{"compound": "chalcopyrite BeSiN2", "space_group": "I-42d", "method": "r²SCAN", "electric field gradient V_zz at Be [×10²¹ V/m²]": 0.018, "electric field gradient asymmetry η at the beryllium nucleus": 0.00, "Be NQCC (absolute value) [MHz]": 0.023, "maximum beryllium nuclear quadrupole resonance (NQR) frequency [MHz]": 0.012, "electric field gradient V_zz at Si [×10²¹ V/m²]": -0.47, "electric field gradient asymmetry η at the silicon nucleus": 0.00}
{"compound": "rhombohedral BaCu2In", "space_group": "R-3m", "method": "r²SCAN", "electric field gradient V_zz at Ba [×10²¹ V/m²]": -12.6, "electric field gradient asymmetry η at the barium nucleus": 0.00, "Ba NQCC (absolute value) [MHz]": 71.7, "maximum barium nuclear quadrupole resonance (NQR) frequency [MHz]": 35.8, "electric field gradient V_zz at Cu [×10²¹ V/m²]": 6.08, "electric field gradient asymmetry η at the copper nucleus": 0.00}